When Pd on Ga's site in wurtzite GaN [P63mc] (charge -1, spin 1, about Cs symmetry, nucleus: Ga with 4 N at 1.90 to 1.96 Å, 3.24 Å from the atom with the most spin, mean of 2 alike) is calculated with r2SCAN on HSE06 geometries (remark: the isotropic part lacks core polarization; in a test radical the isotropic part was over 25% off the all-electron value), the isotropic ⁶⁹Ga hyperfine coupling a is -20.4 MHz and the axial ⁶⁹Ga hyperfine coupling b (A∥ = a + 2b) is 0.60 MHz.